With r2SCAN+rVV10, from the optical spectrum, we obtain for KNaCu$_5$P$_3$ in R3m a plasma energy of the free electrons of 4.43 eV.